Compound; System; Method; Remark; Base-10 logarithm of the per-bond Eyring rate in s⁻¹ at 80 °C and an etchant concentration of 1 mol L⁻¹; Base-10 logarithm of the per-bond Eyring rate in s⁻¹ at 160 °C and an etchant concentration of 1 mol L⁻¹
the aqueous cleavage of the Si-N bond of Si(NH2)(OH)2-NH2 (a cluster model of silicon nitride) by H3PO4; 3 further explicit waters, etchant at 1 mol/L, associative path; LC-ωPBE-D3(BJ)/SMD//B3LYP-D4; "this method missed its lab check; the change with temperature is unreliable; ωB97M-V's Si-N barriers are far below those from measured etch rates"; 7.0; 8.4